Computed values

According to harmonic transition-state theory on RPBE//rev-vdW-DF2, the reaction TaF5* → TaF4* + F* on Si-terminated TaSi2(10-12) precovered with 17.7 Ta per nm² (1.53 nm² cell) (remark: the layer has a lower arrangement that the search missed; the surface itself rearranges; a lower path, on which other bonds change too, may exist; may be too fast, as any rise to the separated fragments isn't counted) has a log10 of the reactive sticking coefficient at 300 °C of 0.0.
At the RPBE-D3//r²SCAN+rVV10 level, NH2 on fluorinated monoclinic ZrO2(001) with F_br at 7.5 nm⁻² (molecular adsorbate, areal density 0.93 nm⁻²) (remark: not checked against measurements) shows an electronic adsorption energy ΔE_ads, exothermic negative of -1.01 eV.
According to RPBE//rev-vdW-DF2, SiH3N(CH3)2 adsorbed on the Si-terminated (10-12) face of NbSi2 after preadsorption of 3.9 CH3O species per nm² (simulation cell of 1.53 nm² in the surface plane) (remark: the same calculation in rev-vdW-DF2 missed its lab check on clean surfaces; an adsorbed state may be short-lived; it may split as it lands) has a change in adsorbate binding energy from the clean surface (positive = weakened, negative = strengthened) of 0.54 eV.
According to DD-r²SCAN, the point defect W_{Hf} in polar orthorhombic HfO2 in Pca2_1 (total magnetization (μB): 1 for q = +1, 2 for q = 0) (remark: such values missed their lab check) has a PL band width W(0 K) for electron capture by the +1 state of 0.56 eV and a full width at half maximum of the emission band at 0 K for hole capture at charge 0 of 0.54 eV.
According to r2SCAN meta-GGA, an O atom (bonded to 1 In, 1 Ga and 1 Zn; 3.45 Å from the defect) at interstitial H (charge -1; as H on metal; nearest metals Zn at 1.6 Å, In at 2.0 Å, In at 2.7 Å, Ga at 3.1 Å and In at 3.4 Å) in amorphous In-Ga-Zn oxide (In:Ga:Zn = 3:1:1) (remark: such values missed their lab check; a learned potential made the glass; usually not the lowest form at this charge) has a C_Q(¹⁷O) of 5.33 MHz and an asymmetry parameter η of the electric field gradient tensor of 0.39.
According to r²SCAN+rVV10, a shorted capacitor of polar (Pca21) Hf0.5Zr0.5O2 (001) between Ti-ended TiN(111) electrodes (8 cation planes thick, ordered alloy, rock-salt TiN strained to fit the film, abrupt single-domain model, polarization counted from cubic fluorite, polarized from bottom to top, with one added O atom between cation planes 6 and 7 from the bottom, one per 79 Å², neutral cell) (remark: not checked against measurements; the film became distorted at an interface) has a formation energy of the inserted oxygen atom relative to O2 at 0 K, uncorrected of -4.93 eV, an electrons transferred from defect to bottom-electrode atoms (Bader) of -0.03, an electron donation from the defect to the top electrode (TE) atoms by Bader partitioning of 0.03 and a Bader charge of the added O of -1.29 e.
According to r²SCAN+rVV10, a (001) superlattice of rock-salt MgO and ZnO (3 and 1 cation planes in turn, stress-free, space group P4/mmm) (remark: not checked against measurements) has an effective coordination number (ECoN) of Zn of 6, a largest deviation of Zn from its ideal lattice site of 0.00 Å and a largest deviation of O from its ideal lattice site of 0.02 Å.
According to r²SCAN ΔSCF on r²SCAN+rVV10 geometries, a Cl atom (in Cl5Si2; bonded to Si; one of 5 alike) of the adsorbed product of the step O-H* + Si2Cl6 → O-Si(SiCl3)Cl2* + HCl (SiCl3 = trichlorosilyl) on (10-10) surface of AlN with one OH group bound to each outermost aluminum atom and one hydrogen atom to each outermost nitrogen atom (surface coverage 1.08 nm⁻²) (remark: not checked against measurements; the surface is metastable, as it has a lower form; the product may have lower forms) has a Cl 2p3/2 binding energy minus that of Cl bonded to Si in gaseous Si2Cl6 of -1.62 eV, an initial-state contribution to the Cl 2p3/2 core-level shift relative to Cl bonded to Si in gas-phase Si2Cl6 of -0.61 eV and a final-state relaxation contribution to the Cl 2p3/2 chemical shift from chlorine bonded to silicon in the free Si2Cl6 molecule of -1.01 eV.
According to rev-vdW-DF2, ring-closed C(CHCH2)CCCHCH adsorbed on the aluminum-terminated (100) face of NiAl (remark: this method missed its lab check) has a formation energy referenced to gas-phase CH4 and H2 of 6.37 eV.
According to r2SCAN meta-GGA, polar orthorhombic (Pca21) HfO2 with Sc on 12.5% of the cation sites and W on 6.25% of the cation sites (zero pressure, single Hf26Sc4W2O64 SQS realization, uniform (no nucleation or domain walls) switching via Pbcm with through-plane O displacement past the cations) (remark: the same calculation in r2SCAN+rVV10 missed its lab check; real films switch at far lower fields) has a homogeneous-switching coercive field from the path's steepest slope, forward of 20.2 MV/cm and an intrinsic coercive field from max. dE/dP along the path, backward switching of 21.3 MV/cm.
At the DD-PBE0 on HSE06 geometries level, the point defect Co_{Hf} in zircon-type HfSiO4 (charge -3, spin 1, about C2v symmetry, nucleus: Co with 6 O at 2.15 to 2.28 Å, part of the defect and with the most spin) (remark: transition-metal guests' couplings missed their lab check; the orbital term is left out, and may be large) shows an isotropic hyperfine coupling constant of ⁵⁹Co of -199 MHz and a ⁵⁹Co anisotropic HFCC T (A∥ = a_iso + 2T) of 17.0 MHz.
At the LC-ωPBE-D3(BJ)/SMD//B3LYP-D4 level, Si-O scission by HOAc (aqueous, SiO2 modeled as the cluster SiF3-OSi(OH)3) (3 additional explicit water molecules, 1 M etchant, associative mechanism) (remark: this method missed its lab check) shows a Gibbs free energy of association of the separated reactants into the reactant complex at 25 °C of 15.0 kJ mol⁻¹, a G(TS1) − G(separated reactants) for Si–O formation at 25 °C of 20.7 kJ mol⁻¹, a relative Gibbs energy of intermediate 1 (adduct, 25 °C, separated reactants = 0) of 15.7 kJ mol⁻¹, a relative free energy of TS2 at 25 °C (Si-O bond formation, separated reactants taken as zero) of 43.4 kJ mol⁻¹, a ΔG of the second intermediate vs. separated reactants (adduct, 25 °C) of 16.7 kJ mol⁻¹ and a TS3 free energy vs. free reactants (H transfer with Si-O bond rupture, 25 °C) of 49.9 kJ mol⁻¹.
At the ωB97M-V/SMD//B3LYP-D4 with no outer waters and a literature proton hydration energy level, the aqueous conversion of B(C4H4O6)(OH) and H2O into the B(C4H4O6)(OH)2⁻ anion and H⁺ (ligand, in any protonation state: L-tartrate) (remark: this method missed its lab check; the method's mean absolute error on like measurements is 4.1 log units) shows an acidity constant pK_a at 25 °C of -1.0 and a standard Gibbs free energy of reaction at 25 °C of -5.7 kJ mol⁻¹.
At the HSE06 hybrid DFT level, Be_{i}–B_{Ga} in wurtzite GaN (charge +1, spin 1/2, about Cs symmetry, nucleus: Ga with 4 N at 1.93 to 2.08 Å, 2.5 Å from the atom with the most spin, mean of 2 alike) (remark: this charge is never the stable one; the isotropic part lacks core polarization) shows a Fermi contact term for ⁶⁹Ga of -66.4 MHz and a ⁶⁹Ga anisotropic hyperfine parameter b (A∥ = a + 2b) of 9.97 MHz.
According to r2SCAN meta-GGA, N on O's site next to Si on Ga's site in beta-Ga2O3 in C2/m (charge 0, at a 4-fold site of O and a 4-fold site of Ga, Cs symmetry, local vibrational mode: the 3rd highest of 4) (remark: may lie within the host's longitudinal optical band) has a squared amplitude of the normalised mass-weighted eigenvector on one O atom at a distance of 1.67 Å from the defect Si of 0.49, a proportion of the vibrational mode's kinetic energy localised on the silicon of the defect of 0.21 and a proportion of the vibrational mode's kinetic energy localised on the nitrogen of the defect of 0.06.
According to HSE06 on r²SCAN geometries, an O atom (bonded to 2 In and 2 Ga at 1.93 to 2.42 Å) in non-crystalline In–Ga–Zn oxide with [In]:[Ga]:[Zn] = 2:1:2 (melt-quench model no. 7, without defects) (remark: such values missed their lab check; a learned potential made the glass; the sign means little, as η is near 1) has a C_Q(¹⁷O) of 2.46 MHz.